Relaxed structures from a DFT study of Hf at the Σ9 (221)[1-10] symmetric tilt grain boundary in fcc Cu

They can include metastable forms and reference structures, such as a clean host or a free molecule. Learned potentials proposed many of the starting structures, and made any amorphous part.

A periodic cell (Cu159Hf), relaxed in r2SCAN with the first 24 atoms held:
160
Lattice="5.0567 7.5851 0 -5.0567 7.5851 0 0 0 24.3459" pbc="T T T"
Cu 0 0.867 0.545
Cu -2.528 8.452 0.545
Cu 0 8.452 0.545
Cu 2.528 8.452 0.545
Cu -1.264 2.915 1.049
Cu 1.264 2.915 1.049
Cu -1.264 10.5 1.049
Cu 1.264 10.5 1.049
Cu -2.529 5.087 1.557
Cu 0 5.087 1.557
Cu 2.529 5.087 1.557
Cu 0 12.672 1.557
Cu -3.793 8.88 22.789
Cu -1.264 8.88 22.789
Cu 1.264 8.88 22.789
Cu 3.793 8.88 22.789
Cu -2.529 6.708 23.297
Cu 0 6.707 23.297
Cu 2.529 6.708 23.297
Cu 0 14.293 23.297
Cu -1.264 4.66 23.801
Cu 1.264 4.66 23.801
Cu -1.264 12.245 23.801
Cu 1.264 12.245 23.801
Cu -3.79 7.136 2.201
Cu -1.261 7.132 2.197
Cu 1.267 7.136 2.202
Cu 3.796 7.139 2.205
Cu -2.525 9.251 2.842
Cu 0.008 9.251 2.842
Cu 0.006 1.667 2.853
Cu 2.535 9.252 2.853
Cu -1.258 3.797 3.378
Cu 1.269 3.798 3.375
Cu -1.259 11.385 3.367
Cu 1.271 11.383 3.375
Cu -2.521 5.887 3.969
Cu 0.007 5.888 3.97
Cu 2.536 5.894 3.968
Cu 0.008 13.478 3.967
Cu -3.784 7.977 4.599
Cu -1.255 7.977 4.574
Cu 1.275 7.977 4.599
Cu 3.802 7.981 4.607
Cu 0.009 2.516 5.183
Cu -2.517 10.096 5.158
Cu 0.01 10.095 5.158
Cu 2.54 10.101 5.183
Cu 1.274 4.625 5.744
Cu -1.252 12.213 5.732
Cu 1.278 12.211 5.743
Cu -1.252 4.622 5.757
Cu -2.503 6.719 6.355
Cu 0.004 6.718 6.356
Cu 2.542 6.716 6.368
Cu 0.016 14.301 6.368
Cu -1.249 8.801 6.928
Cu -3.782 8.809 6.962
Cu 1.283 8.809 6.965
Cu 3.807 8.812 6.978
Cu 0.015 3.355 7.539
Cu -2.515 10.928 7.48
Cu 0.019 10.928 7.479
Cu 2.545 10.939 7.538
Cu 1.251 5.474 8.109
Cu -1.245 13.041 8.114
Cu 1.316 13.059 8.107
Cu -1.245 5.453 8.159
Cu -2.512 7.527 8.76
Cu 0.022 7.527 8.76
Cu 2.549 7.518 8.778
Cu 0.018 15.104 8.776
Cu -1.24 9.646 9.239
Cu -1.242 2.076 9.306
Cu 1.285 2.079 9.295
Cu 1.29 9.664 9.297
Cu 2.485 4.218 9.779
Cu 0.092 11.802 9.776
Cu -2.482 4.209 9.931
Cu 0.005 4.209 9.934
Cu -3.775 6.221 10.613
Cu 1.294 6.221 10.618
Cu 3.817 6.156 10.63
Cu -1.241 6.266 10.612
Cu 0.015 0.798 11.096
Cu -2.511 8.421 11.087
Cu 0.048 8.421 11.087
Cu 2.579 8.383 11.098
Cu -1.234 2.869 11.628
Cu 1.209 2.872 11.621
Cu 1.379 10.458 11.623
Hf -1.235 10.715 11.668
Cu -2.522 6.711 12.716
Cu 0.012 6.712 12.717
Cu 2.543 6.684 12.736
Cu 0.007 14.268 12.734
Cu 1.299 4.649 13.215
Cu -1.255 4.659 13.198
Cu 1.248 12.233 13.219
Cu -1.254 12.34 13.54
Cu 0.002 2.502 13.76
Cu -2.558 10.104 13.846
Cu 2.561 10.087 13.76
Cu 0.065 10.1 13.851
Cu -3.778 8.026 14.402
Cu 1.274 8.023 14.404
Cu 3.805 8.016 14.407
Cu -1.252 8.052 14.385
Cu -2.505 5.916 15.031
Cu -0.004 5.916 15.031
Cu 2.49 5.957 15.123
Cu 0.058 13.544 15.122
Cu -1.253 3.785 15.568
Cu 1.265 3.8 15.601
Cu 1.286 11.386 15.604
Cu -1.253 11.356 15.701
Cu 0.014 1.688 16.177
Cu -2.519 9.261 16.212
Cu 0.009 9.258 16.214
Cu 2.533 9.273 16.176
Cu -3.765 7.192 16.833
Cu -1.257 7.177 16.807
Cu 1.252 7.19 16.834
Cu 3.8 7.191 16.832
Cu -2.516 5.057 17.38
Cu 0.004 5.058 17.38
Cu 2.532 5.063 17.42
Cu 0.014 12.649 17.42
Cu -1.257 2.944 17.957
Cu 1.274 2.945 17.97
Cu -1.257 10.521 18.01
Cu 1.269 10.53 17.97
Cu 0.007 0.861 18.591
Cu -2.517 8.439 18.606
Cu 0.001 8.438 18.607
Cu 2.533 8.445 18.591
Cu -3.783 6.336 19.179
Cu -1.258 6.33 19.168
Cu 1.267 6.335 19.18
Cu 3.799 6.34 19.188
Cu -2.523 4.203 19.735
Cu 0.005 4.204 19.735
Cu 2.533 4.206 19.758
Cu 0.007 11.791 19.757
Cu -1.261 2.114 20.367
Cu 1.268 2.113 20.37
Cu -1.261 9.697 20.389
Cu 1.267 9.698 20.37
Cu 0.005 0.022 20.974
Cu -2.524 7.603 20.976
Cu 0.002 7.603 20.976
Cu 2.531 7.608 20.974
Cu -1.262 5.466 21.491
Cu 1.266 5.468 21.497
Cu -1.261 13.056 21.504
Cu 1.269 13.053 21.497
Cu 0.001 3.35 22.136
Cu -2.53 10.934 22.146
Cu 0.003 10.934 22.146
Cu 2.53 10.935 22.137

A slab (Cu159Hf), relaxed in r2SCAN with the first 24 atoms held:
160
Lattice="5.0567 7.5851 0 -5.0567 7.5851 0 0 0 36.21" pbc="T T F"
Cu -3.795 8.882 16.549
Cu -1.267 8.882 16.549
Cu 1.262 8.882 16.549
Cu 3.79 8.882 16.549
Cu -2.531 6.708 17.066
Cu -0.002 6.707 17.066
Cu 2.526 6.708 17.066
Cu -0.002 14.293 17.066
Cu -1.267 4.665 17.564
Cu 1.262 4.665 17.564
Cu -1.267 12.25 17.564
Cu 1.262 12.25 17.564
Cu -0.002 0.872 18.65
Cu -2.531 8.457 18.65
Cu -0.002 8.457 18.65
Cu 2.526 8.457 18.65
Cu -1.267 2.915 19.148
Cu 1.262 2.915 19.148
Cu -1.267 10.5 19.148
Cu 1.262 10.5 19.148
Cu -2.531 5.089 19.665
Cu -0.002 5.089 19.665
Cu 2.526 5.089 19.665
Cu -0.002 12.674 19.665
Cu -2.525 6.701 6.48
Cu 0.004 6.701 6.479
Cu 2.532 6.701 6.48
Cu 0.003 14.286 6.481
Cu -1.26 4.63 6.991
Cu 1.268 4.63 6.99
Cu -1.261 12.215 6.992
Cu 1.268 12.215 6.992
Cu 0.004 2.544 7.544
Cu -2.525 10.129 7.544
Cu 0.004 10.129 7.544
Cu 2.532 10.129 7.544
Cu -3.789 8.056 8.107
Cu -1.26 8.055 8.107
Cu 1.268 8.055 8.106
Cu 3.796 8.055 8.107
Cu -2.524 5.918 8.774
Cu 0.004 5.918 8.774
Cu 2.532 5.918 8.774
Cu 0.004 13.503 8.775
Cu -1.261 3.784 9.338
Cu 1.268 3.784 9.338
Cu -1.261 11.369 9.339
Cu 1.267 11.369 9.338
Cu 0.004 1.676 9.927
Cu -2.525 9.261 9.927
Cu 0.003 9.261 9.927
Cu 2.532 9.261 9.927
Cu -3.789 7.175 10.536
Cu -1.261 7.174 10.537
Cu 1.267 7.175 10.536
Cu 3.796 7.174 10.537
Cu -2.527 5.054 11.121
Cu 0.002 5.054 11.12
Cu 2.53 5.055 11.121
Cu 0.001 12.64 11.122
Cu -1.263 2.941 11.71
Cu 1.266 2.941 11.71
Cu -1.263 10.526 11.711
Cu 1.265 10.525 11.71
Cu 0.001 0.848 12.33
Cu -2.527 8.433 12.33
Cu 0.001 8.433 12.33
Cu 2.529 8.433 12.33
Cu -3.791 6.33 12.91
Cu -1.263 6.329 12.911
Cu 1.265 6.33 12.91
Cu 3.794 6.33 12.912
Cu -2.528 4.203 13.486
Cu 0.001 4.203 13.486
Cu 2.529 4.203 13.486
Cu 0.001 11.789 13.487
Cu -1.264 2.109 14.117
Cu 1.264 2.109 14.117
Cu -1.264 9.694 14.118
Cu 1.265 9.694 14.117
Cu 0 0.018 14.721
Cu -2.529 7.603 14.721
Cu 0 7.602 14.721
Cu 2.528 7.603 14.721
Cu -1.265 5.471 15.247
Cu 1.263 5.471 15.246
Cu -1.265 13.056 15.247
Cu 1.263 13.057 15.246
Cu -0.001 3.353 15.89
Cu -2.53 10.938 15.889
Cu -0.001 10.938 15.889
Cu 2.528 10.938 15.89
Cu -3.795 7.144 20.324
Cu -1.266 7.144 20.305
Cu 1.264 7.143 20.323
Cu 3.791 7.146 20.329
Cu -0.003 1.676 20.97
Cu -2.53 9.26 20.968
Cu -0.001 9.261 20.967
Cu 2.528 9.261 20.97
Cu -1.266 3.806 21.491
Cu 1.262 3.808 21.492
Cu -1.266 11.394 21.49
Cu 1.263 11.393 21.492
Cu -2.525 5.904 22.087
Cu -0.005 5.904 22.087
Cu 2.529 5.902 22.099
Cu -0.002 13.487 22.099
Cu -3.794 7.995 22.732
Cu -1.265 7.986 22.715
Cu 1.264 7.995 22.732
Cu 3.792 7.994 22.741
Cu 0 2.534 23.307
Cu -2.529 10.12 23.3
Cu -0.001 10.121 23.3
Cu 2.527 10.119 23.307
Cu -1.265 4.642 23.875
Cu 1.256 4.648 23.869
Cu -1.265 12.228 23.883
Cu 1.272 12.234 23.869
Cu -2.533 6.724 24.5
Cu 0.004 6.724 24.499
Cu 2.528 6.729 24.515
Cu -0.002 14.315 24.515
Cu -3.789 8.847 25.104
Cu -1.264 8.822 25.078
Cu 1.261 8.846 25.104
Cu 3.792 8.847 25.108
Cu -0.009 3.398 25.669
Cu -2.541 10.973 25.661
Cu 0.015 10.973 25.661
Cu 2.54 10.983 25.669
Cu -1.264 5.477 26.288
Cu 1.277 5.451 26.291
Cu -1.263 13.038 26.311
Cu 1.253 13.037 26.291
Cu -2.571 7.533 26.887
Cu 0.044 7.533 26.886
Cu 2.543 7.566 26.895
Cu 5.044 7.567 26.895
Cu -1.263 2.144 27.444
Cu 1.188 2.132 27.431
Cu 1.343 9.715 27.43
Hf -1.263 9.693 27.661
Cu -2.519 4.302 28.126
Cu -0.007 4.303 28.125
Cu 2.507 4.361 28.181
Cu 0.024 11.946 28.18
Cu -3.782 6.391 28.709
Cu -1.264 6.394 28.691
Cu 1.255 6.391 28.708
Cu 3.794 6.381 28.726
Cu -0.012 0.861 29.252
Cu 2.54 8.446 29.251
Cu -2.545 8.378 29.511
Cu 0.016 8.378 29.513
Cu -1.264 2.939 29.737
Cu 1.289 2.911 29.718
Cu 1.239 10.496 29.718
Cu -1.264 10.6 30.004

A slab (Cu159Hf), relaxed in r2SCAN with the first 24 atoms held:
160
Lattice="5.0567 7.5851 0 -5.0567 7.5851 0 0 0 36.21" pbc="T T F"
Cu -3.795 8.882 16.549
Cu -1.267 8.882 16.549
Cu 1.262 8.882 16.549
Cu 3.79 8.882 16.549
Cu -2.531 6.708 17.066
Cu -0.002 6.707 17.066
Cu 2.526 6.708 17.066
Cu -0.002 14.293 17.066
Cu -1.267 4.665 17.564
Cu 1.262 4.665 17.564
Cu -1.267 12.25 17.564
Cu 1.262 12.25 17.564
Cu -0.002 0.872 18.65
Cu -2.531 8.457 18.65
Cu -0.002 8.457 18.65
Cu 2.526 8.457 18.65
Cu -1.267 2.915 19.148
Cu 1.262 2.915 19.148
Cu -1.267 10.5 19.148
Cu 1.262 10.5 19.148
Cu -2.531 5.089 19.665
Cu -0.002 5.089 19.665
Cu 2.526 5.089 19.665
Cu -0.002 12.674 19.665
Cu -2.526 6.701 6.48
Cu 0.002 6.701 6.481
Cu 2.531 6.701 6.481
Cu 0.002 14.286 6.481
Cu -1.262 4.629 6.991
Cu 1.266 4.629 6.991
Cu -1.262 12.215 6.991
Cu 1.266 12.215 6.991
Cu 0.002 2.544 7.543
Cu -2.526 10.129 7.543
Cu 0.002 10.129 7.544
Cu 2.53 10.129 7.544
Cu -3.79 8.055 8.107
Cu -1.262 8.055 8.107
Cu 1.266 8.055 8.107
Cu 3.795 8.056 8.107
Cu -2.526 5.918 8.774
Cu 0.003 5.918 8.774
Cu 2.531 5.918 8.775
Cu 0.002 13.503 8.775
Cu -1.262 3.784 9.338
Cu 1.266 3.784 9.338
Cu -1.262 11.369 9.338
Cu 1.266 11.369 9.338
Cu 0.002 1.676 9.927
Cu -2.526 9.261 9.927
Cu 0.002 9.261 9.927
Cu 2.53 9.261 9.927
Cu -3.791 7.174 10.536
Cu -1.263 7.174 10.536
Cu 1.266 7.174 10.537
Cu 3.794 7.174 10.537
Cu -2.528 5.055 11.12
Cu 0 5.055 11.121
Cu 2.529 5.055 11.12
Cu 0 12.64 11.121
Cu -1.264 2.94 11.71
Cu 1.264 2.941 11.711
Cu -1.264 10.525 11.711
Cu 1.264 10.525 11.711
Cu 0 0.847 12.33
Cu -2.529 8.433 12.33
Cu 0 8.432 12.33
Cu 2.528 8.433 12.33
Cu -3.792 6.329 12.911
Cu -1.264 6.329 12.911
Cu 1.265 6.329 12.911
Cu 3.793 6.329 12.911
Cu -2.528 4.203 13.486
Cu 0 4.203 13.487
Cu 2.528 4.203 13.486
Cu 0 11.788 13.487
Cu -1.264 2.109 14.117
Cu 1.263 2.108 14.117
Cu -1.264 9.693 14.117
Cu 1.264 9.694 14.117
Cu -0.001 0.017 14.721
Cu -2.53 7.602 14.72
Cu -0.001 7.602 14.722
Cu 2.528 7.603 14.72
Cu -1.266 5.471 15.246
Cu 1.264 5.471 15.247
Cu -1.266 13.056 15.247
Cu 1.263 13.055 15.246
Cu -0.001 3.353 15.89
Cu -2.53 10.938 15.889
Cu -0.001 10.938 15.89
Cu 2.527 10.937 15.889
Cu -3.794 7.144 20.324
Cu -1.266 7.144 20.324
Cu 1.263 7.146 20.328
Cu 3.791 7.146 20.328
Cu -0.003 1.676 20.97
Cu -2.53 9.261 20.966
Cu 0.001 9.262 20.969
Cu 2.527 9.262 20.972
Cu -1.268 3.811 21.495
Cu 1.264 3.814 21.486
Cu -1.266 11.399 21.485
Cu 1.266 11.396 21.494
Cu -2.529 5.904 22.101
Cu -0.002 5.905 22.101
Cu 2.527 5.902 22.095
Cu -0.001 13.491 22.1
Cu -3.794 7.996 22.73
Cu -1.264 7.995 22.73
Cu 1.266 7.996 22.741
Cu 3.789 7.997 22.741
Cu 0.003 2.542 23.294
Cu -2.527 10.127 23.296
Cu -0.002 10.126 23.294
Cu 2.529 10.122 23.316
Cu -1.266 4.646 23.887
Cu 1.261 4.64 23.873
Cu -1.26 12.225 23.872
Cu 1.266 12.23 23.886
Cu -2.528 6.738 24.511
Cu 0 6.741 24.517
Cu 2.53 6.717 24.524
Cu 0.002 14.326 24.516
Cu 1.264 8.844 25.116
Cu 3.796 8.844 25.115
Cu -3.783 8.864 25.087
Cu -1.27 8.864 25.088
Cu -0.009 3.375 25.66
Cu -2.528 10.982 25.673
Cu 0.01 10.959 25.66
Cu 2.53 10.974 25.689
Cu 1.22 5.431 26.282
Cu -1.276 5.468 26.3
Cu -1.217 13.017 26.282
Cu 1.278 13.053 26.3
Cu -4.987 7.581 26.887
Cu -2.526 7.595 26.881
Cu -0.065 7.582 26.889
Hf 2.531 7.521 27.206
Cu 1.272 2.166 27.442
Cu -1.268 9.752 27.442
Cu -1.237 2.231 27.47
Cu 1.24 9.816 27.472
Cu 0.003 4.325 28.137
Cu 2.528 4.344 28.118
Cu -0.001 11.91 28.136
Cu -2.527 4.311 28.152
Cu -3.782 6.372 28.709
Cu -1.274 6.372 28.709
Cu 1.23 6.253 29.085
Cu 3.826 6.25 29.088
Cu -0.045 0.861 29.213
Cu 0.045 8.448 29.214
Cu -2.528 8.472 29.218
Cu 1.263 2.952 29.735
Cu 2.528 8.404 29.653
Cu -1.263 10.539 29.735
Cu -1.26 2.965 29.768
Cu 1.261 10.552 29.768

A slab (Cu159Hf), relaxed in r2SCAN with the first 24 atoms held:
160
Lattice="5.0567 7.5851 0 -5.0567 7.5851 0 0 0 36.21" pbc="T T F"
Cu -3.795 8.882 16.549
Cu -1.267 8.882 16.549
Cu 1.262 8.882 16.549
Cu 3.79 8.882 16.549
Cu -2.531 6.708 17.066
Cu -0.002 6.707 17.066
Cu 2.526 6.708 17.066
Cu -0.002 14.293 17.066
Cu -1.267 4.665 17.564
Cu 1.262 4.665 17.564
Cu -1.267 12.25 17.564
Cu 1.262 12.25 17.564
Cu -0.002 0.872 18.65
Cu -2.531 8.457 18.65
Cu -0.002 8.457 18.65
Cu 2.526 8.457 18.65
Cu -1.267 2.915 19.148
Cu 1.262 2.915 19.148
Cu -1.267 10.5 19.148
Cu 1.262 10.5 19.148
Cu -2.531 5.089 19.665
Cu -0.002 5.089 19.665
Cu 2.526 5.089 19.665
Cu -0.002 12.674 19.665
Cu -2.526 6.701 6.476
Cu 0.003 6.702 6.476
Cu 2.531 6.702 6.476
Cu 0.002 14.287 6.475
Cu -1.262 4.63 6.987
Cu 1.267 4.629 6.986
Cu -1.262 12.214 6.985
Cu 1.266 12.215 6.986
Cu 0.003 2.544 7.539
Cu -2.526 10.128 7.538
Cu 0.003 10.129 7.539
Cu 2.531 10.129 7.539
Cu -3.79 8.055 8.103
Cu -1.262 8.055 8.103
Cu 1.267 8.056 8.104
Cu 3.795 8.056 8.103
Cu -2.526 5.918 8.771
Cu 0.003 5.918 8.771
Cu 2.531 5.918 8.771
Cu 0.002 13.504 8.771
Cu -1.262 3.784 9.335
Cu 1.267 3.784 9.334
Cu -1.262 11.369 9.334
Cu 1.266 11.37 9.335
Cu 0.003 1.676 9.924
Cu -2.526 9.261 9.924
Cu 0.003 9.261 9.924
Cu 2.531 9.261 9.924
Cu -3.791 7.174 10.534
Cu -1.262 7.175 10.533
Cu 1.266 7.175 10.533
Cu 3.794 7.174 10.534
Cu -2.528 5.055 11.118
Cu 0.001 5.055 11.118
Cu 2.529 5.055 11.118
Cu 0 12.64 11.118
Cu -1.264 2.941 11.709
Cu 1.264 2.941 11.708
Cu -1.264 10.525 11.708
Cu 1.265 10.526 11.708
Cu 0.001 0.848 12.328
Cu -2.528 8.433 12.328
Cu 0.001 8.433 12.328
Cu 2.529 8.433 12.328
Cu -3.792 6.329 12.909
Cu -1.263 6.33 12.909
Cu 1.266 6.33 12.909
Cu 3.794 6.33 12.91
Cu -2.528 4.203 13.485
Cu 0 4.203 13.485
Cu 2.529 4.203 13.484
Cu 0 11.789 13.484
Cu -1.264 2.109 14.116
Cu 1.265 2.109 14.116
Cu -1.264 9.693 14.115
Cu 1.265 9.694 14.116
Cu 0 0.018 14.721
Cu -2.53 7.602 14.72
Cu -0.001 7.603 14.72
Cu 2.528 7.603 14.72
Cu -1.266 5.471 15.246
Cu 1.263 5.471 15.245
Cu -1.265 13.056 15.246
Cu 1.263 13.056 15.246
Cu 0 3.353 15.89
Cu -2.529 10.938 15.889
Cu -0.001 10.937 15.889
Cu 2.527 10.937 15.89
Cu -3.795 7.144 20.325
Cu -1.266 7.142 20.318
Cu 1.264 7.145 20.325
Cu 3.791 7.145 20.327
Cu -0.003 1.678 20.97
Cu -2.531 9.262 20.967
Cu 0 9.262 20.966
Cu 2.528 9.263 20.971
Cu -1.266 3.809 21.5
Cu 1.261 3.809 21.494
Cu -1.266 11.397 21.484
Cu 1.264 11.395 21.493
Cu -2.529 5.901 22.097
Cu -0.002 5.901 22.096
Cu 2.527 5.902 22.101
Cu -0.001 13.487 22.101
Cu -3.794 7.996 22.731
Cu -1.264 7.993 22.718
Cu 1.266 7.995 22.731
Cu 3.792 7.997 22.738
Cu -0.002 2.537 23.313
Cu -2.526 10.127 23.295
Cu 0.001 10.126 23.295
Cu 2.531 10.123 23.313
Cu -1.264 4.643 23.895
Cu 1.262 4.643 23.885
Cu -1.264 12.229 23.881
Cu 1.266 12.227 23.886
Cu -2.528 6.735 24.5
Cu 0 6.735 24.5
Cu 2.533 6.732 24.516
Cu -0.004 14.318 24.515
Cu -3.796 8.844 25.092
Cu -1.264 8.85 25.07
Cu 1.268 8.843 25.091
Cu 3.792 8.844 25.112
Cu -0.001 3.383 25.689
Cu -2.531 10.961 25.663
Cu 0.004 10.961 25.662
Cu 2.531 10.968 25.689
Cu -1.262 5.482 26.296
Cu 1.259 5.481 26.282
Cu -1.261 13.042 26.326
Cu 1.274 13.066 26.283
Cu -2.52 7.595 26.868
Cu -0.002 7.595 26.869
Cu 2.55 7.555 26.924
Cu -0.017 15.141 26.924
Cu 1.247 2.1 27.435
Cu -1.262 9.703 27.422
Cu 1.286 9.685 27.434
Cu -1.262 2.126 27.463
Cu 2.462 4.201 28.051
Cu -2.505 4.267 28.118
Cu -0.018 4.268 28.119
Cu 0.073 11.787 28.052
Cu -3.72 6.355 28.683
Cu -1.262 6.365 28.686
Cu 1.197 6.356 28.684
Hf 3.796 6.19 29.045
Cu -2.515 8.468 29.239
Cu -0.01 8.468 29.239
Cu 0.04 0.894 29.275
Cu 2.491 8.479 29.274
Cu -1.262 10.598 29.711
Cu -1.262 2.92 29.767
Cu 1.276 2.972 29.764
Cu 1.257 10.557 29.765

A slab (Cu159Hf), relaxed in r2SCAN with the first 24 atoms held:
160
Lattice="5.0567 7.5851 0 -5.0567 7.5851 0 0 0 36.21" pbc="T T F"
Cu -3.795 8.882 16.549
Cu -1.267 8.882 16.549
Cu 1.262 8.882 16.549
Cu 3.79 8.882 16.549
Cu -2.531 6.708 17.066
Cu -0.002 6.707 17.066
Cu 2.526 6.708 17.066
Cu -0.002 14.293 17.066
Cu -1.267 4.665 17.564
Cu 1.262 4.665 17.564
Cu -1.267 12.25 17.564
Cu 1.262 12.25 17.564
Cu -0.002 0.872 18.65
Cu -2.531 8.457 18.65
Cu -0.002 8.457 18.65
Cu 2.526 8.457 18.65
Cu -1.267 2.915 19.148
Cu 1.262 2.915 19.148
Cu -1.267 10.5 19.148
Cu 1.262 10.5 19.148
Cu -2.531 5.089 19.665
Cu -0.002 5.089 19.665
Cu 2.526 5.089 19.665
Cu -0.002 12.674 19.665
Cu -2.523 6.701 6.481
Cu 0.005 6.701 6.48
Cu 2.533 6.701 6.481
Cu 0.005 14.286 6.481
Cu -1.259 4.63 6.991
Cu 1.269 4.63 6.99
Cu -1.26 12.214 6.991
Cu 1.269 12.215 6.991
Cu 0.005 2.544 7.544
Cu -2.523 10.129 7.543
Cu 0.005 10.129 7.544
Cu 2.533 10.129 7.544
Cu -3.788 8.055 8.107
Cu -1.259 8.056 8.107
Cu 1.269 8.056 8.107
Cu 3.797 8.056 8.107
Cu -2.523 5.918 8.775
Cu 0.005 5.918 8.774
Cu 2.534 5.918 8.774
Cu 0.005 13.503 8.774
Cu -1.26 3.784 9.338
Cu 1.269 3.784 9.338
Cu -1.26 11.369 9.338
Cu 1.268 11.369 9.338
Cu 0.005 1.676 9.927
Cu -2.524 9.261 9.927
Cu 0.004 9.261 9.927
Cu 2.533 9.261 9.927
Cu -3.789 7.175 10.537
Cu -1.261 7.175 10.536
Cu 1.268 7.175 10.536
Cu 3.797 7.175 10.537
Cu -2.526 5.054 11.121
Cu 0.003 5.055 11.12
Cu 2.531 5.055 11.121
Cu 0.003 12.64 11.121
Cu -1.262 2.94 11.711
Cu 1.266 2.941 11.71
Cu -1.262 10.526 11.711
Cu 1.266 10.525 11.711
Cu 0.002 0.848 12.33
Cu -2.527 8.433 12.33
Cu 0.002 8.433 12.33
Cu 2.53 8.433 12.33
Cu -3.79 6.33 12.911
Cu -1.262 6.33 12.911
Cu 1.266 6.33 12.911
Cu 3.795 6.33 12.911
Cu -2.527 4.203 13.487
Cu 0.001 4.203 13.486
Cu 2.53 4.203 13.486
Cu 0.001 11.788 13.486
Cu -1.263 2.109 14.117
Cu 1.265 2.109 14.117
Cu -1.263 9.694 14.117
Cu 1.266 9.694 14.117
Cu 0 0.018 14.721
Cu -2.528 7.603 14.721
Cu 0 7.603 14.721
Cu 2.529 7.602 14.721
Cu -1.265 5.471 15.247
Cu 1.264 5.471 15.246
Cu -1.265 13.056 15.246
Cu 1.264 13.056 15.247
Cu 0 3.353 15.89
Cu -2.529 10.938 15.889
Cu -0.001 10.938 15.89
Cu 2.527 10.938 15.89
Cu -3.796 7.145 20.322
Cu -1.265 7.145 20.322
Cu 1.263 7.145 20.323
Cu 3.79 7.144 20.322
Cu -0.002 1.679 20.968
Cu -2.531 9.263 20.968
Cu -0.003 9.263 20.968
Cu 2.526 9.261 20.966
Cu -1.265 3.809 21.491
Cu 1.263 3.809 21.495
Cu -1.267 11.394 21.495
Cu 1.261 11.394 21.491
Cu -2.531 5.904 22.088
Cu 0 5.902 22.097
Cu 2.526 5.901 22.099
Cu -0.005 13.486 22.097
Cu -3.795 7.995 22.727
Cu -1.264 7.996 22.727
Cu 1.264 7.995 22.727
Cu 3.79 7.995 22.726
Cu 0 2.537 23.306
Cu -2.529 10.121 23.308
Cu -0.001 10.123 23.306
Cu 2.527 10.121 23.3
Cu -1.268 4.645 23.873
Cu 1.264 4.641 23.889
Cu -1.268 12.226 23.889
Cu 1.265 12.231 23.873
Cu -2.529 6.74 24.499
Cu 0 6.736 24.506
Cu 2.527 6.734 24.507
Cu -0.002 14.32 24.505
Cu -3.795 8.844 25.094
Cu -1.266 8.845 25.094
Cu 1.263 8.842 25.093
Cu 3.79 8.842 25.093
Cu -0.003 3.381 25.668
Cu -2.53 10.963 25.684
Cu 0.001 10.966 25.669
Cu 2.527 10.97 25.663
Cu -1.268 5.473 26.268
Cu 1.262 5.473 26.289
Cu -1.264 13.057 26.288
Cu 1.268 13.057 26.268
Cu -2.528 7.575 26.914
Cu -0.002 7.581 26.89
Cu 2.528 7.572 26.892
Cu 0.001 15.165 26.89
Cu -1.271 2.128 27.428
Cu 1.274 9.713 27.428
Cu 1.274 2.108 27.463
Cu -1.273 9.695 27.463
Cu 0.003 4.232 28.059
Cu -2.528 4.264 28.091
Cu 2.528 4.259 28.105
Cu -0.003 11.817 28.059
Cu -3.835 6.275 28.677
Cu -1.219 6.275 28.677
Cu 1.27 6.318 28.694
Cu 3.789 6.318 28.695
Cu 0.066 8.433 29.25
Cu 2.529 8.423 29.238
Cu -0.065 0.848 29.25
Hf -2.527 8.381 29.543
Cu -1.275 2.931 29.73
Cu 1.275 10.517 29.73
Cu 1.229 3.04 29.802
Cu -1.23 10.627 29.802
